First-principles data

a-SiO$_2$ with a surface OH coverage of 4.1 per nm², MoO2Cl2 adsorbed on a full inhibitor layer of acetylacetone (enol) (bound by Hacac → C5H7O2* + H*; 0.7 per nm²), 10 Pa gas pressure, 1.45 nm² cell by transition-state theory on r2SCAN+rVV10 (remark: not checked against measurements; one patch of a glass that a learned potential made; the slab has a lower form; with estimated vibrations) → log10 θ$_{mol}$,eq (fractional, non-reactive) at 400 °C -6.4